CrNi5 (P-62m) by MACE-MPA-0 (machine-learned potential) => stiffness matrix element C44 72.68 GPa, Hill-averaged Poisson ratio 0.301, longitudinal acoustic velocity (polycrystalline average) 6.124 km/s, isotropic aggregate V_S 3.266 km/s, Debye temperature Θ_D from the average sound velocity 488.6 K
NaTlSe2 (P-6m2) by MACE-MPA-0 (machine-learned potential) => stiffness matrix element C44 7.43 GPa, Hill-averaged Poisson ratio 0.347, longitudinal acoustic velocity (polycrystalline average) 2.465 km/s, isotropic aggregate V_S 1.194 km/s, Debye temperature Θ_D from the average sound velocity 127.4 K
PbSiTeO6 (P312) by SevenNet-0 (machine-learned potential) => stiffness matrix element C44 35.31 GPa, Hill-averaged Poisson ratio 0.306, longitudinal acoustic velocity (polycrystalline average) 5.182 km/s, isotropic aggregate V_S 2.740 km/s, Debye temperature Θ_D from the average sound velocity 382.9 K
MgGa2 (P6/mmm) by PET-OMat-S (machine-learned potential) => stiffness matrix element C44 11.22 GPa, Hill-averaged Poisson ratio 0.445, longitudinal acoustic velocity (polycrystalline average) 3.370 km/s, isotropic aggregate V_S 1.058 km/s, Debye temperature Θ_D from the average sound velocity 134.4 K
HgCd3S2Te2 (P3m1) by Stillinger-Weber (force field) => stiffness matrix element C44 23.14 GPa, Hill-averaged Poisson ratio 0.290, longitudinal acoustic velocity (polycrystalline average) 3.612 km/s, isotropic aggregate V_S 1.963 km/s, Debye temperature Θ_D from the average sound velocity 212.1 K
Ba2Sc2Si2O (I4/mmm) by DFT-PBEsol => stiffness matrix element C44 19.94 GPa, Hill-averaged Poisson ratio 0.191, longitudinal acoustic velocity (polycrystalline average) 4.464 km/s, isotropic aggregate V_S 2.758 km/s, Debye temperature Θ_D from the average sound velocity 315.6 K
TiTa2V3N6 (P3m1) by PET-OMat-S (machine-learned potential) => stiffness matrix element C44 190.6 GPa, Hill-averaged Poisson ratio 0.216, longitudinal acoustic velocity (polycrystalline average) 8.160 km/s, isotropic aggregate V_S 4.912 km/s, Debye temperature Θ_D from the average sound velocity 760.4 K
GeSnSeTe (R-3m) by PET-OMat-S (machine-learned potential) => stiffness matrix element C44 43.21 GPa, Hill-averaged Poisson ratio 0.251, longitudinal acoustic velocity (polycrystalline average) 3.678 km/s, isotropic aggregate V_S 2.119 km/s, Debye temperature Θ_D from the average sound velocity 232.3 K